Computed values

polar orthorhombic (Pca21) HfO2 with Al on 9.38% of the cation sites and V on 9.38% of the cation sites, stress-free, one quasi-random Hf26Al3V3O64 cell
functional: LDA
remark: not checked against measurements
Hill bulk modulus: 200 GPa
Hill shear modulus: 81 GPa

thermal ALD of Ru on Ru(10-11) from Ru(tmm)(CO)3, then O3, doses: 10 Pa for 2 s then 100 Pa for 10 s, with 5 s purges, tmm: trimethylenemethane
functional: a mean-field microkinetic model on r2SCAN+rVV10//rev-vdW-DF2 (worse than guessing on published processes)
remark: this model missed its lab check; the model has no sink for the precursor's carbon, so any that stays limits growth; saturation is unsure, as dense layers rebuild the surface; self-limited growth
net Ru growth per cycle (200 °C): 3.5 atoms/nm²
net Ru growth per cycle (300 °C): 4.3 atoms/nm²
net Ru growth per cycle (400 °C): 5.5 atoms/nm²

gaseous TiCl4(py), name: tetrachloro(pyridine)titanium
functional: G0W0@ωB97X-D3(BJ)//ωB97X-D3(BJ)
remark: not checked against measurements
binding energy of occupied level 7 (counted from the highest, with levels of like energy grouped): 12.1 eV
binding energy of occupied level 8 (counted from the highest, with levels of like energy grouped): 12.2 eV
binding energy of occupied level 9 (counted from the highest, with levels of like energy grouped): 12.4 eV
binding energy of occupied level 10 (counted from the highest, with levels of like energy grouped): 12.7 eV
binding energy of occupied level 11 (counted from the highest, with levels of like energy grouped): 12.7 eV
binding energy of occupied level 12 (counted from the highest, with levels of like energy grouped): 13.4 eV

AlSc [Pm-3m], substitutional Au on the Al site
functional: PBEsol on r2SCAN geometries
remark: not checked against measurements
solution energy (against bulk Au and bulk Al): -0.42 eV

SiH3SiHSiH3 on Me-amd-precovered Ni/Si-terminated NiSi(111) (1.9 Me-amd/nm²), 1.54 nm² cell, Me-amd: N,N'-dimethylacetamidinate
functional: RPBE//rev-vdW-DF2
remark: the same calculation in rev-vdW-DF2 missed its lab check on clean surfaces; the layer rearranges into a higher form than its reference, and a lower one may exist; the search may have missed a lower arrangement of the layer
formation energy (against SiH4(g) and H2(g)): -0.01 eV

hexagonal La2O3 [P-3m1], Ti on La's site, charge 0, spin 1/2, about Cs symmetry, nucleus: La with 7 O at 2.34 to 2.73 Å, 3.42 Å from the atom with the most spin, mean of 2 alike
functional: DD-PBE0 on HSE06 geometries
net spin on the atom (in its Voronoi cell): 0.001 electrons

gaseous AlH3(py), name: trihydrido(pyridine)aluminium
functional: G0W0@ωB97X-D3(BJ)//ωB97X-D3(BJ)
remark: not checked against measurements
binding energy of occupied level 14 (counted from the highest, with levels of like energy grouped): 25.4 eV
binding energy of occupied level 15 (counted from the highest, with levels of like energy grouped): 26.4 eV
binding energy of occupied level 16 (counted from the highest, with levels of like energy grouped): 30.5 eV

amorphous Ga-Zn oxide (Ga:Zn = 2:1), O atom (bonded to 2 Ga and 1 Zn; 3.52 Å from the defect) at an O vacancy (charge +2; the missing O was bonded to 3 Ga; nearest metals Ga at 2.7 Å, Ga at 2.7 Å, Ga at 3.3 Å, Zn at 3.3 Å and Ga at 3.3 Å)
functional: r²SCAN
remark: not checked against measurements; a learned potential made the glass; without the cell's charged background, about 0.2 eV higher per unit of positive charge; with the core hole its sign may differ
initial-state O 1s binding-energy shift (relative to its element's mean in the defect-free film): -0.26 eV
initial-state O 1s binding-energy shift (relative to the same atom without the defect): -0.10 eV

initially unpassivated silicon (111), 2×2 adatom model with rest atoms, after adsorbing 5.2 chlorine atoms per nm², removal of one surface atom as SiCl(g), surface unit cell of 1.53 nm²
functional: r2SCAN+rVV10
remark: not checked against measurements; a rebuilt layer, which a real surface needn't reach; an upper bound
removal energy (at the easiest site found, with any ligands taken from the surface): 3.97 eV

the sublimation Cr2(C11H19N2)4(s) → Cr2(C11H19N2)4(g) (C11H19N2 has SMILES CC(C)(C)c1cc(C(C)(C)C)[n-]n1), molecular crystal, space group P2/c, 4 formula units per primitive cell
functional: r2SCAN-D4//rev-vdW-DF2
remark: the same calculation in rev-vdW-DF2 missed its lab check on differences between like compounds; the crystal's bond lengths may be wrong, to judge by measurements
static sublimation energy (no vibrations): 168.6 kJ/mol
sublimation enthalpy at 298 K (estimated as the static energy minus 2RT): 163.6 kJ/mol
D4 dispersion part of the static sublimation energy: 127.6 kJ/mol

In-Ga-Zn oxide (amorphous, 1:1:2 metal atomic ratio), Zn atom (bonded to 4 O at 1.90 to 2.01 Å), quenched sample no. 7, free of defects
functional: r2SCAN with semicore states
remark: such values missed their lab check; a learned potential made the glass
quadrupole coupling C_Q of ⁶⁷Zn: 13.6 MHz

layered hexagonal (held flat) GaN with Ca on 8.33% of the cation sites and Hf on 8.33% of the cation sites, clamped to the wurtzite phase's (0001) plane at +2% biaxial strain, one quasi-random Ga40Ca4Hf4N48 cell
functional: r2SCAN+rVV10
effective coordination number of Ga: 3.3
mean bond length of Ga: 1.908 Å
effective coordination number of Ca: 4.4
mean bond length of Ca: 2.229 Å
effective coordination number of Hf: 4.4
mean bond length of Hf: 2.070 Å

bixbyite In2O3 [Ia-3], H–C complex (H(i)–C(O)), overall spin moment 1 μB when the defect charge is 0, 0 μB when it is -1
functional: r²SCAN
remark: one charge is never the lowest (negative U); the carrier changes its orbital on the way; the host also self-traps holes; from an extrapolated curve; such barriers missed their lab check, and real ones can be far lower
classical capture barrier from the configuration-coordinate curves (hole capture at charge -1): 0.41 eV

amorphous InGaZnO4 of low density (5.24 g/cm³), O atom (bonded to 1 In, 1 Ga and 1 Zn; to 1 In, 1 Ga and 2 Zn without the defect; 2.75 Å from the defect) at an O vacancy with one H 3.1 Å away (charge -1; as H on metal; the missing O was bonded to 1 In, 2 Ga and 1 Zn; the metals nearest to the vacant site are Zn at 1.6 Å, In at 2.0 Å, Ga at 2.3 Å, In at 3.2 Å and Ga at 3.4 Å)
functional: LAK on r2SCAN geometries
remark: such values missed their lab check; a learned potential made the glass; it may ionize in a larger cell; metals trap two of the electrons, and in HSE06 such forms are almost never as stable as charge +1
quadrupole coupling C_Q of ¹⁷O: 4.92 MHz

Ti(CH3)Cl3* → Ti(CH3)Cl2* + Cl* over Al-terminated Al3Ti(110) in the presence of 3.6 CH3CH(CH2)CH3 per nm², 1.4 nm² surface supercell
functional: optB88-vdW//rev-vdW-DF2
remark: the same calculation in rev-vdW-DF2 missed its lab check on clean surfaces' barriers; the barrier may be too high, as the path starts above the reactants' lowest state; the clean surface was searched harder than the layer; DFT didn't follow the whole path; it binds differently on the clean surface
energy of the transition state less that on the clean surface, both relative to the gas: 2.01 eV

beta-Si3N4 [P63/m], C on Si's site next to C on Si's site, net spin 1 μB at charge +1 and 0 μB at charge 0, in a metastable form at charge +1
functional: HISS
remark: the pair isn't bound at some charges
mass-weighted displacement ΔQ between the charge states (+1/0): 1.15 amu^½ Å
largest displacement of an atom between the charge states (+1/0): 0.12 Å